With PBEsol ΔSCF on r2SCAN+rVV10 geometries, we obtain for a surface Hf atom (bonded to 5 O, and to F of the adsorbate; 1.2 Å below the adsorbate-free surface's top heavy atom) beside reacted MoF6 (split into F5MoO (with O from the slab, on Hf) and F (on Hf)) on hydroxyl-covered monoclinic HfO2(001) with a bridging OH density of 7.6 × 10¹⁴ cm⁻² (coverage 0.95 × 10¹⁴ cm⁻²) (remark: its lab check passed, but had no case like this; its calibration, in a metal, may not carry over; other products may be lower; less sure for a transition metal in a compound) a binding energy E_b of the hafnium 4f7/2 level with respect to the vacuum level of the surface without adsorbates (calibrated to one measured line) of 21.61 eV.